r²SCAN gives Ge2TcO6 [P-31m] a ΔHf of -1.71 eV per atom.
r²SCAN+rVV10 predicts that Ta2O5(CO2) [I4/mcm] has a ΔHf of -2.44 eV per atom.
r²SCAN+U gives orthorhombic calcium ferrate(IV) a ΔHf of -2.23 eV per atom.
r²SCAN+U+rVV10 predicts that Sn2VO6 [Pmn21] has a ΔHf of -2.13 eV per atom.
r²SCAN gives Zr3Ti2Mn3 [P6mm] a ΔHf of -0.06 eV per atom.
HSE06 predicts that KNaMoO4 [Pnma] has a ΔHf of -2.08 eV per atom.
r²SCAN predicts that FeBe4Si [F-43m] has a ΔHf of -0.16 eV per atom.
r²SCAN+rVV10 predicts that PdGa2Se4 [P21/c] has a ΔHf of -0.59 eV per atom.
r²SCAN+rVV10 gives Cu5Se3 [P42/mnm] a ΔHf of -0.15 eV per atom.
r²SCAN predicts that tetragonal tungsten bronze Ba3Nb5O15 has a ΔHf of -3.12 eV per atom.
r²SCAN predicts that Zn3MoO6 [R3] has a ΔHf of -1.73 eV per atom.
r²SCAN gives HgAs2S4 [P21/c] a ΔHf of -0.17 eV per atom.
r²SCAN+U predicts that Mg5V3O8 [R-3m] has a ΔHf of -2.70 eV per atom.
r²SCAN predicts that Be2B6O11 [P1] has a ΔHf of -2.63 eV per atom.
r²SCAN gives Y2Cu2S3 [R-3m] a ΔHf of -1.35 eV per atom.
r²SCAN+rVV10 predicts that Ag2InSbO6 [Pnma] has a ΔHf of -1.06 eV per atom.